crystal; space group; system; functional; remark; result; measured
yttrium bismuth iron oxide (YBi2FeO6); R3; -; PBE; doubtful; conduction-band effective mass 3.92 mₑ; -
wurtzite AlP; P63mc; -; r2SCAN0; -; calculated energy band gap 3.59 eV; AlP (zincblende, F-43m): band gap 2.42 eV (300 K, indirect)
Hg4SeTe4Zn; R3m; -; PBEsol0; -; calculated energy band gap 0.52 eV; -
tungsten molybdenum oxide (WMoO6); Pmm2; +3% uniaxial strain along [100]; PBEsol; doubtful: the gap is so narrow that the bands may be crossed or inverted; calculated energy band gap 0.14 eV; -